Calculated properties

| compound | space group | system | experiment | method | remark | result |
|---|---|---|---|---|---|---|
| triclinic HfSnSiO6 | No. 1 | on the lattice of GeHfSiO6 | - | PBE0@PBE | - | theoretical band gap 5.9 eV |
| cubic Ge3As4 | No. 215 | - | - | PBE0 | doubtful: the step to a band edge, which was taken from another method's bands, may not hold here | theoretical smallest direct gap 1.325 eV |
| NbP | P63/mmc | started as NiAs type | - | r2SCAN | doubtful | mean Fermi velocity 3.012 10⁵ m/s |
| antimony tritelluride (Sb2Te3) | - | freestanding sheet, +1.5% biaxial strain in its plane | - | PBEsol | - | theoretical band gap 0.5 eV |
| trigonal Zn5CdO6 | No. 156 | - | - | PBE | - | energy of formation -1.3 eV/atom |
| trigonal ordered InTe0.5Se0.25S0.25 | No. 156 | - | - | PET-MAD-S 1.6+D3(BJ) (machine-learned potential) | without LO-TO splitting | top optical phonon 245 cm-1 |
| trigonal ZrTi5N6 | No. 164 | - | - | PBE | - | density of states within about 0.4 eV of the Fermi level 0.422 states/eV per atom |
| bcc indium | - | - | In (I4/mmm): Young's modulus 10.8 GPa (in tension); In (tetragonal, I4/mmm): Poisson's ratio 0.45 | PBE | - | Young's modulus (Hill average) 7.96 GPa; Poisson's ratio (Hill average) 0.458 |
| monoclinic WSnSe4 | No. 10 | - | - | rev-vdW-DF2 | - | lattice constant b 3.587 Å; lattice constant c 6.930 Å; density 7.137 g/cm³; mean distance to the nearest neighbour 2.580 Å; β of the conventional cell 93.12 °; shortest distance from Sn to its first shell of neighbours 2.803 Å |
| cubic IrMgBa2O6 | No. 225 | - | - | PBE | doubtful | density of states within about 0.2 eV of the Fermi level 0.222 states/eV per atom; spin polarisation near the Fermi level 25.17 % |
| Ca2RuNbO6 | P4/mmm | at 1.5 GPa | - | PBEsol | - | volume 12 Å³/atom |
| rhombohedral Ni3Co | No. 166 | - | Ni3Co (Fm-3m): ordered moment 1.9 μB (for Co, neutron diffraction) | PBEsol | - | density of states within about 0.2 eV of the Fermi level 1.229 states/eV per atom; mean Fermi velocity 2.942 10⁵ m/s; spin polarisation near the Fermi level -73.59 %; largest spin moment on one atom 1.687 μB |
| orthorhombic Pb2Si2Ge3C | No. 42 | - | - | PET-OMat-S (machine-learned potential) | - | energy of formation 0.4 eV/atom |
| MnFe2Ni9 | P-3m1 | - | - | SevenNet-0 (machine-learned potential) | - | bulk modulus 180 GPa |
| GaAl6SbAs6 | Cm | - | - | PBEsol | - | volume 24 Å³/atom |
| YScAlN3 | P3m1 | -1.6% biaxial strain in the (10-10) plane | - | PBEsol | - | lattice constant c 7.577 Å; density 5.101 g/cm³; mean distance to the nearest neighbour 2.176 Å; shortest distance from Al to its first shell of neighbours 2.102 Å; longest distance from Al to its first shell of neighbours 2.206 Å; strain normal to the (10-10) plane 1.165 % |